First-principles data

LaInF6 (Fm-3m), +1% biaxial strain in the (001) plane; PET-MAD-S 1.6 (machine-learned potential) (remark: without LO-TO splitting); top zone-centre optical mode 587 1/cm
ordered Hf0.5Zr0.5N (P63/mmc, no. 194); PBEsol; compression modulus 270 GPa
LuCoPO (P4/nmm, no. 129), ε_biax = -0.75% in the (001) plane; r2SCAN+rVV10; density of states within about 0.2 eV of the Fermi energy 0.224 states/eV per atom; degree of spin polarisation around EF 37.27 %; largest atomic spin magnetic moment 0.517 μB; strain energy Es 1.330 meV/atom; half-trace of the in-plane stress tensor (compression negative) -2.070 GPa
IrRh (P-6m2, no. 187); PET-OMAD-S (machine-learned potential) (remark: without LO-TO splitting); top zone-centre optical mode 226 1/cm